Simulation summary

At the r²SCAN level, the Ru-O pair (Ru on Co's site and interstitial O) in Co in Fm-3m (108-site supercell, 2.03 Å apart, sharing 4 host neighbours, O beside 5 Co) shows a change in relaxation volume upon pair formation of 0.0 Å3, a largest shift in position of any host atom of 0.24 Å, a partial charge on ruthenium from Bader analysis of -0.11 e, a minimum Ru-Co distance of 2.46 Å, a distance of the ruthenium atom from its nominal lattice position of 0.16 Å and a partial charge on oxygen from Bader analysis of -1.14 e.
At the r²SCAN level, the Si_Ru-N_i pair in ruthenium metal (Ru) in No. 194 (cell with 96 lattice sites, defect–defect distance 3.39 Å, 3 bridging host atoms, N 6-fold coordinated to Ru) shows a change in relaxation volume upon pair formation of -0.2 Å3, a largest shift in position of any host atom of 0.14 Å, a partial charge on silicon from Bader analysis of 0.36 e, a minimum Si-Ru distance of 2.59 Å, a distance of the silicon atom from its nominal lattice position of 0.08 Å and a partial charge on nitrogen from Bader analysis of -1.09 e.
According to r²SCAN, the pair of off-center substitutional O atoms on Ni sites in nickel monosilicide (NiSi) in No. 62 (MnP structure type, 96-site cell, pair separation 2.50 Å (site separation 2.65 Å), no common host neighbour, each O with 3 Si neighbours) has a change in relaxation volume upon pair formation of -1.9 Å3, a largest shift in position of any host atom of 0.49 Å, a lower of the 2 distinct O Bader charges of -1.72 e, a Bader charge on O (higher of 2 distinct values) of -1.71 e, a shortest O-Si interatomic distance, lower of 2 distinct values of 1.74 Å and a longer of the 2 distinct O–Si nearest-neighbour distances of 1.78 Å.
At the r²SCAN level, the C-H pair (interstitial C and interstitial H) in RuAl in Pm-3m (CsCl type structure, 108-site supercell, 2.84 Å apart, sharing 1 host neighbour, C beside 2 Al and 4 Ru, H beside 2 Ru and 2 Al) shows a change in relaxation volume upon pair formation of 0.0 Å3, a largest shift in position of any host atom of 0.45 Å, a partial charge on carbon from Bader analysis of -1.54 e, a minimum C-Al distance of 1.92 Å, a partial charge on hydrogen from Bader analysis of -0.53 e and a minimum H-Ru distance of 1.68 Å.
According to r²SCAN, the Ag_Mo-O_i pair in molybdenum (Mo) in No. 229 (cell with 108 lattice sites, defect–defect distance 2.61 Å, 2 bridging host atoms, O 5-fold coordinated to Mo) has a change in relaxation volume upon pair formation of 0.4 Å3, a largest shift in position of any host atom of 0.34 Å, a partial charge on silver from Bader analysis of -0.50 e, a minimum Ag-Mo distance of 2.74 Å, a distance of the silver atom from its nominal lattice position of 0.09 Å and a partial charge on oxygen from Bader analysis of -1.24 e.
According to r²SCAN, the complex of substitutional Si_Ir with off-centre O_Ir in iridium (Ir) in No. 225 (supercell of 108 sites, pair distance 4.26 Å, ideal sites 4.72 Å apart, 1 shared host neighbour, O with 3 neighbouring Ir) has a change in relaxation volume upon pair formation of 0.4 Å3, a largest shift in position of any host atom of 0.22 Å, a partial charge on silicon from Bader analysis of 1.04 e, a minimum Si-Ir distance of 2.54 Å, a distance of the silicon atom from its nominal lattice position of 0.03 Å and a partial charge on oxygen from Bader analysis of -0.80 e.